{"formula": "a-In-Ti-O (In:Ti = 5:1) containing an H_i defect", "case": "charge state -1, H–In bond lengths 1.95, 2.09 and 2.25 Å, nearest H–O distance 2.51 Å", "xc": "DFT-r2SCAN", "remark": "a learned potential made the glass; this method's wavenumbers just missed their lab check", "highest harmonic wavenumber of H [cm-1]": 1337, "Bader charge of H [e]": -0.51}
{"formula": "a-In-W-O (In:W = 14:1) containing an H_i defect", "case": "total charge -1, r(H–In)₁ = 1.79 Å, r(H–In)₂ = 1.91 Å, r(H···O) = 2.29 Å to the nearest O", "xc": "DFT-r2SCAN", "remark": "a learned potential made the glass; this method's wavenumbers just missed their lab check", "highest harmonic wavenumber of H [cm-1]": 1706, "Bader charge of H [e]": -0.41}
{"formula": "interstitial hydrogen in amorphous aluminum tin zinc oxide (Al:Sn:Zn = 1:2:4)", "case": "total charge -1, r(H–Zn)₁ = 1.69 Å, r(H–Zn)₂ = 1.75 Å, r(H···O) = 2.49 Å to the nearest O", "xc": "DFT-r2SCAN", "remark": "a learned potential made the glass; this method's wavenumbers just missed their lab check", "highest harmonic wavenumber of H [cm-1]": 1500, "Bader charge of H [e]": -0.44}
{"formula": "a-In-Ge-O (In:Ge = 5:1) containing an H_i defect", "case": "total charge -1, r(H–In)₁ = 1.85 Å, r(H–In)₂ = 1.98 Å, r(H···O) = 2.56 Å to the nearest O", "xc": "DFT-r2SCAN", "remark": "a learned potential made the glass; this method's wavenumbers just missed their lab check", "highest harmonic wavenumber of H [cm-1]": 1517, "Bader charge of H [e]": -0.44}
{"formula": "an O vacancy holding one H in amorphous SnO2", "case": "charge +1, with H bonded to Sn at 1.79 Å, and 2.56 Å from the nearest O", "xc": "DFT-r2SCAN", "remark": "a learned potential made the glass; this method's wavenumbers just missed their lab check", "highest harmonic wavenumber of H [cm-1]": 1530, "Bader charge of H [e]": -0.43}
{"formula": "interstitial hydrogen in amorphous indium tin zinc oxide (In:Sn:Zn = 4:1:1)", "case": "total charge -1, r(H–In)₁ = 1.82 Å, r(H–In)₂ = 1.91 Å, r(H···O) = 2.48 Å to the nearest O", "xc": "DFT-r2SCAN", "remark": "a learned potential made the glass; this method's wavenumbers just missed their lab check", "highest harmonic wavenumber of H [cm-1]": 1671, "Bader charge of H [e]": -0.42}
{"formula": "an O vacancy holding one H in amorphous In-Sn oxide (In:Sn = 1:1)", "case": "charge -1, with H bonded to In at 1.86 Å, Sn at 1.91 Å, and 2.60 Å from the nearest O", "xc": "DFT-r2SCAN", "remark": "a learned potential made the glass; this method's wavenumbers just missed their lab check", "highest harmonic wavenumber of H [cm-1]": 1508, "Bader charge of H [e]": -0.44}
{"formula": "interstitial H in amorphous Sn-Zn oxide (Sn:Zn = 1:2)", "case": "charge -1, with H bonded to Sn at 1.82 Å, Zn at 1.85 Å, and 2.67 Å from the nearest O", "xc": "DFT-r2SCAN", "remark": "a learned potential made the glass; this method's wavenumbers just missed their lab check", "highest harmonic wavenumber of H [cm-1]": 1504, "Bader charge of H [e]": -0.43}
{"formula": "interstitial H in amorphous In-Sn-Zn oxide (In:Sn:Zn = 1:1:1)", "case": "charge -1, with H bonded to Zn at 1.64 Å, Zn at 1.89 Å, In at 2.42 Å, and 2.65 Å from the nearest O", "xc": "DFT-r2SCAN", "remark": "a learned potential made the glass; this method's wavenumbers just missed their lab check", "highest harmonic wavenumber of H [cm-1]": 1458, "Bader charge of H [e]": -0.46}
{"formula": "a-In-W-O (In:W = 5:1) containing an H_i defect", "case": "total charge -1, r(H–In)₁ = 1.81 Å, r(H–In)₂ = 2.11 Å, r(H···O) = 2.53 Å to the nearest O", "xc": "DFT-r2SCAN", "remark": "a learned potential made the glass; this method's wavenumbers just missed their lab check", "highest harmonic wavenumber of H [cm-1]": 1437, "Bader charge of H [e]": -0.40}
{"formula": "O vacancy filled by one H in amorphous In-Hf-Zn oxide, In:Hf:Zn atomic ratio 3:1:2", "case": "charge state q = +1, H with one Zn neighbor at 1.69 Å, Hf neighbors at 2.19 and 2.30 Å and the closest O 2.47 Å away", "xc": "DFT-r2SCAN", "remark": "a learned potential made the glass; this method's wavenumbers just missed their lab check", "highest harmonic wavenumber of H [cm-1]": 1427, "Bader charge of H [e]": -0.56}
{"formula": "H_O (one H in an O vacancy) in amorphous In₂O₃, modelled in 150-atom cells", "case": "charge state -1, H–In bond lengths 1.93, 2.02 and 2.44 Å, nearest H–O distance 2.52 Å", "xc": "DFT-r2SCAN", "remark": "a learned potential made the glass; this method's wavenumbers just missed their lab check", "highest harmonic wavenumber of H [cm-1]": 1280, "Bader charge of H [e]": -0.50}
{"formula": "interstitial hydrogen in amorphous indium magnesium zinc oxide (In:Mg:Zn = 3:1:2)", "case": "total charge -1, r(H–In)₁ = 1.88 Å, r(H–In)₂ = 2.07 Å, r(H···O) = 2.57 Å to the nearest O", "xc": "DFT-r2SCAN", "remark": "a learned potential made the glass; this method's wavenumbers just missed their lab check", "highest harmonic wavenumber of H [cm-1]": 1353, "Bader charge of H [e]": -0.47}